When a surface Ti atom (bonded to 5 N, and to O of the adsorbate; 0.1 Å below the adsorbate-free surface's top heavy atom; one of 3 alike) beside intact adsorbed tricarbonyl(2,3-dimethylbutadiene)ruthenium on bare (100) face of TiN (surface coverage 0.86 nm⁻²) is calculated with PBEsol ΔSCF on r²SCAN+rVV10 geometries (remark: its lab check passed, but had no case like this), the Ti 2p3/2 core-level shift with respect to the substrate line is 0.16 eV.